First-principles data

Calculations on tetragonal indium monotelluride with r²SCAN+rVV10 yield an In–Te nearest-neighbor distance of 2.83 Å. With r²SCAN+rVV10, we obtain for orthorhombic Bi2InS4 in Pbam an In–S nearest-neighbor distance of 2.64 Å and a Bi–S nearest-neighbor distance of 2.70 Å. Calculations on LiCrGe2O6 in C2/c with r²SCAN+U yield a Ge–O nearest-neighbor distance of 1.71 Å, a Cr–O nearest-neighbor distance of 1.91 Å and a Li–O nearest-neighbor distance of 2.10 Å. Calculations on hexagonal holmium hydroxide in P63/m with r²SCAN yield an O–H nearest-neighbor distance of 0.96 Å and a Ho–O nearest-neighbor distance of 2.39 Å. With r²SCAN, we obtain for monoclinic lithium azide in C2/m a N–N nearest-neighbor distance of 1.17 Å and a Li–N nearest-neighbor distance of 2.18 Å. Calculations on monoclinic NH4Fe(HCO2)Cl2 in C2/c with r²SCAN+U+rVV10 yield a N–H nearest-neighbor distance of 1.03 Å, a H–C nearest-neighbor distance of 1.10 Å, a C–O nearest-neighbor distance of 1.26 Å, a Fe–O nearest-neighbor distance of 2.08 Å and a H–Cl nearest-neighbor distance of 2.40 Å. Calculations on tetragonal thorium tetrachloride in I41/amd with r²SCAN+rVV10 yield a Th–Cl nearest-neighbor distance of 2.72 Å. With r²SCAN, we obtain for LiSrB3S6 in Cc a B–S nearest-neighbor distance of 1.77 Å, a Li–S nearest-neighbor distance of 2.49 Å and a Sr–S nearest-neighbor distance of 3.03 Å.